First-principles data

NbMo4Si3 [I4/mcm, tetragonal], (321) surface plane
functional: DFT-r2SCAN
work function Φ: 4.28 eV

Hg3BeSe4 [P-43m, cubic]
functional: derived from HSE06, and from the study of doping limits (r2SCAN+rVV10, against HSE06's band edges)
energy difference between the n-type and p-type doping limits: 1.27 eV

Ag8Pt(BC4N4)7(CN)4 [P1, triclinic]
functional: DFT-r2SCAN
mass per unit volume: 2.29 g cm⁻³
ΔE vs. competing phases: 588 meV/atom
E_coh per atom: 5.52 eV/atom

Pd5Zn2As [Pbam, orthorhombic], (100) surface plane
functional: DFT-r2SCAN
work function Φ: 4.54 eV

Zn2SnO4 [R-3, rhombohedral]
functional: DFT-r2SCAN
mean atomic volume: 12.9 Å³ per atom

RbBS2 [R-3c, rhombohedral]
functional: DFT-HSE06
calculated direct gap E_g^dir: 3.86 eV
calculated band-gap energy (incl. SOC): 3.86 eV

pyrite-type MgTe2
functional: G0W0 from r2SCAN
calculated G₀W₀ quasiparticle band gap: 2.21 eV

Cs2WO4 [Pnma]
functional: DFT-r2SCAN
Wulff-averaged surface energy: 0.23 J/m^2
largest {hkl} Wulff area fraction: 28 %
ECS flatness: 1.1
crystal elongation from the Wulff construction: 1.057
sphericity of the equilibrium crystal shape: 0.95
ΔE_f (5 nm particle): -2.334 eV/atom